DFT results

r2SCAN predicts that Sc_i^× in ScIn2S4 [Imma, #74] (28-atom cell) has an average DOS within approximately ±0.4 eV of the Fermi level of 0.224 states/eV per atom.
HSEsol predicts that a film with its surfaces parallel to the (010) planes of AuAg4Sn (about 9 Å thick (on the ordered crystal's own axes), with Sb for the outermost Sn) (remark: doubtful) has an average DOS within approximately ±0.2 eV of the Fermi level of 0.341 states/eV per atom.
MVS predicts that Lu_Nb in Cr3Si-type triniobium aluminide (4.17% Lu) has an average DOS within approximately ±0.4 eV of the Fermi level of 1.079 states/eV per atom.
PET-MAD-S 1.6 (machine-learned potential) gives Ba8Ag2AsP [C2/m] a formation enthalpy of -0.59 eV atom⁻¹.
BEEF-vdW predicts that Va_Cu^× in Ti2CuAl3 [R-3m, #166] (48-atom cell) has an average DOS within approximately ±0.4 eV of the Fermi level of 0.926 states/eV per atom.
DD-PBE0 gives Se substituting for Cl (site 2 of 3) in TcCl3 [R-3m] (1 in 18) (remark: doubtful: the cells may be in different spin or electronic states, so their differences needn't come from the stated change) a theoretical widest band gap in the vicinity of the Fermi level of 1.501 eV and a theoretical E_gap (HOMO-LUMO) of 1.501 eV.
r2SCAN predicts that Mg2La3In4 (010) [C2/m, #12] (7.4 Å film) has an average DOS within approximately ±0.2 eV of the Fermi level of 0.904 states/eV per atom.
PBEsol+D4 gives Ba3SiS5 [P-43m] an ε(0) of 9.4.
PET-OMat-S (machine-learned potential) gives Y_Mg^× in MgY2N [P6_3/mmc, #194] (32-atom cell, from the pure elements) a defect formation energy of 0.07 eV.
r2SCAN predicts that LaCo2 (11-20) [P6/mmm, #191] (7.8 Å film) has an average DOS within approximately ±0.2 eV of the Fermi level of 0.700 states/eV per atom, a DOS spin polarization near E_F of -25.72 % and a highest spin magnetic moment among all atomic sites of 1.719 μ_B.
HSE06 gives Y6RhZn5 (010) [Cmmm, #65] (22.2 Å film) (remark: doubtful: it includes the strain energy of another functional's geometry) a specific surface energy of 1.19 J m⁻².
rev-vdW-DF2 gives Br_Se (site 1 of 3) in ordered PtS0.5Se1.5 [P3m1, #156] (3.7% Br) an average DOS within approximately ±0.4 eV of the Fermi level of 0.312 states/eV per atom.
PBEsol predicts that the (100) surface of Pb4SnSe5 [C2/m] (18.6 Å film) has an electron affinity χ of 4.07 eV.
r2SCAN predicts that ZrPtZn2 [F-43m] has a volume of 16.1 Å³/atom.
sX-LDA predicts that the (110) surface of KTaN2 [I-42d] (8.2 Å film) has an ionisation energy of 4.07 eV.
r2SCAN predicts that Cu2HgGeS2Se2 [P1, #1] has a volume of 21.5 Å³/atom.
r2SCAN gives H_i^× in Mo5RuPtAl [Pmm2, #25] (32-atom cell) a max. displacement of host atoms of 0.069 angstrom.
PET-OMat-S (machine-learned potential) gives Va_Co^× (next to 4 Co and 8 Ni) in CoNi [Pmmn, #59] (24-atom cell, Ni-rich) a defect formation energy of 1.59 eV.
PBEsol predicts that Ti2V3C4 (001) [C2/m, #12] (12.7 Å film) has a specific surface energy of 2.48 J m⁻².
HSE06 predicts that Mn_P^× in MnMoP2 [P6_3/mmc, #194] (32-atom cell, from the pure elements) (remark: doubtful: it includes the strain energy of another functional's geometry) has a defect formation energy of 5.10 eV.
HSE06 predicts that the (010) surface of Rb2SnZn2Te4 [C2/m] (8.9 Å film) has an electron affinity χ of 2.67 eV.
PBEsol predicts that F substituting for O (4-fold site) in MgCu2O3 [Pmmn] (1 in 24) has a substitution energy E_sub of -0.55 eV.
N12 gives PtNi2 (100) [C2/m, #12] (3.9 Å film) a net spin moment of 0.66 μB/atom.
N12 gives Zn_Ga (site 2 of 4) in ordered Ga0.5Al0.5As0.625Sb0.375 [P3m1, #156] (1 in 12) (remark: doubtful) a total spin magnetic moment of the cell of 0.308 μ_B and a highest spin magnetic moment among all atomic sites of 0.020 μ_B.